At the r2SCAN+U level, RbCrV2O7 in P21/c (temperature: 300) shows a share of the heat-carrying phonons' scattering that is by four-phonon collisions at 300 K by the Boltzmann equation in r2SCAN+U of 17.2 % and a free path beyond which half of the heat is carried at 300 K by the Boltzmann equation in r2SCAN+U of 3.9 nm.

According to r2SCAN+U, layered LiCrO2 in R-3m (temperature: 300) has a share of the heat-carrying phonons' scattering that is by four-phonon collisions at 300 K by the Boltzmann equation in r2SCAN+U of 21.3 % and a free path beyond which half of the heat is carried at 300 K by the Boltzmann equation in r2SCAN+U of 17.2 nm.